1. tetragonal Ca2Ti2O5 (P4/mmm, No. 123): r²SCAN volume per atom 12.1 Å³/atom
2. Sc4Tl4Te7Se (R3m): GGA-PBEsol volume per atom 29.6 Å³/atom